When an F atom (bonded to 3 Co of the surface) of reacted CF2 (split into CF (on Co) and F (on Co)) on bare Co(0001) (coverage 1.19 per nm²) is calculated with r2SCAN+rVV10 (remark: other products may be lower), the distance from F to the nearest surface Co atom is 2.01 angstrom, the distance from F to the farthest surface Co atom bonded to it is 2.04 angstrom and the vertical position with respect to the top non-H surface atom prior to adsorption is 1.5 angstrom.